Computed values

compound, space group, case, functional, remark, result
CdFeO2, "P4/mmm, No. 123", under 4.5 GPa, PW91+U, -, N(E) within ~0.2 eV of EF 0.068 states/eV per atom; near-EF spin polarization 64.21 %; largest atomic spin magnetic moment 3.699 Bohr magnetons
AuCuSn8, "C222, No. 21", -1% uniaxial strain parallel to [100], DFT (PBEsol), doubtful, N(E) within ~0.2 eV of EF 0.447 states/eV per atom
PbSnO2Te, "I4mm, No. 107", -, PBE+D3(BJ), -, N(E) within ~0.2 eV of EF 0.360 states/eV per atom
CoPt2Al, "R3m, No. 160", in the unit cell of CoPt2Ni, DFT (PBEsol), -, N(E) within ~0.2 eV of EF 0.943 states/eV per atom; Fermi-surface average of vF 3.177 10⁵ m/s; near-EF spin polarization -40.75 %; largest atomic spin magnetic moment 1.024 Bohr magnetons; Drude plasma energy ħω_p averaged over directions 5.656 eV; basal-plane Drude plasma energy ħω_p 6.420 eV
TiTaNb2N4, P3m1, -3% biaxial strain in the (0001) plane, DFT (r2SCAN), -, N(E) within ~0.2 eV of EF 0.222 states/eV per atom; strain-induced change in total energy 46.55 meV/atom; mean in-plane stress (negative in compression) -25.35 GPa
RuSe2, P63/mmc, -, DFT (LDA), -, N(E) within ~0.2 eV of EF 1.015 states/eV per atom; VRH shear modulus G 18.77 GPa; isotropic Young's modulus in the Voigt–Reuss–Hill (VRH) scheme 51.30 GPa; ν_VRH 0.367
In4N2PSb, "Cm, No. 8", +2% (001) biaxial strain, DFT (LDA), -, N(E) within ~0.2 eV of EF 0.238 states/eV per atom; strain-induced change in total energy 4.814 meV/atom; mean in-plane stress (negative in compression) 1.843 GPa
La3Tl, Pm-3m, "+2.4% biaxial strain in the (001) plane, other dimensions held", DFT (r2SCAN), -, N(E) within ~0.2 eV of EF 1.367 states/eV per atom; Fermi-surface average of vF 2.755 10⁵ m/s; strain-induced change in total energy 9.519 meV/atom; mean in-plane stress (negative in compression) 1.889 GPa
Nb4CO3, "Pmmm, No. 47", -, DFT (PBEsol), "doubtful: the k-mesh, or the interpolation on it, may be too coarse", N(E) within ~0.2 eV of EF 0.593 states/eV per atom
AuVO2, "R-3m, No. 166", +2.25% uniaxial strain parallel to [0001], DFT (LDA), -, N(E) within ~0.2 eV of EF 0.475 states/eV per atom; Fermi-surface average of vF 2.883 10⁵ m/s; near-EF spin polarization 56.56 %; largest atomic spin magnetic moment 0.856 Bohr magnetons
Co3NiSi4, R3, "+2.4% uniaxial strain along [0001], other dimensions held", AM05, -, N(E) within ~0.2 eV of EF 0.410 states/eV per atom; strain-induced change in total energy 7.463 meV/atom; tension-positive uniaxial stress 9.149 GPa
InGaNAs, P3m1, -, revPBE, -, N(E) within ~0.2 eV of EF 0.297 states/eV per atom
Ga3PAsSb, P3m1, -, MS2, doubtful, N(E) within ~0.2 eV of EF 0.013 states/eV per atom
IrNi2Au, "Pmmm, No. 47", -, PW91, -, N(E) within ~0.2 eV of EF 1.478 states/eV per atom; Fermi-surface average of vF 2.053 10⁵ m/s; near-EF spin polarization -1.02 %; largest atomic spin magnetic moment 0.302 Bohr magnetons
B1 zirconium(III) nitride, -, -0.8% uniaxial strain parallel to [110], DFT (PBEsol), -, N(E) within ~0.2 eV of EF 0.323 states/eV per atom; Fermi-surface average of vF 10.34 10⁵ m/s; strain-induced change in total energy 0.754 meV/atom; tension-positive uniaxial stress -2.653 GPa
FePdB2, "Amm2, No. 38", -, DFT (r2SCAN), -, N(E) within ~0.2 eV of EF 0.380 states/eV per atom; Fermi-surface average of vF 3.603 10⁵ m/s; near-EF spin polarization -37.32 %; largest atomic spin magnetic moment 2.006 Bohr magnetons